Simulation summary

* monoclinic hafnium palladium silicide (HfPdSi) (space group No. 12): r²SCAN compression modulus 181 GPa
* hexagonal calcium gold arsenide (CaAuAs) (space group No. 186): PET-OMAD-S (machine-learned potential) (remark: without LO-TO splitting) highest optical phonon frequency at Γ 221 1/cm
* Ca2MnSeO6 (space group I4/m): r²SCAN (remark: not the ground state) E_f -2.08 eV atom⁻¹
* cubic intermetallic Li2PdGa (space group No. 216): PET-OMAD-S (machine-learned potential) (remark: without LO-TO splitting) highest optical phonon frequency at Γ 419 1/cm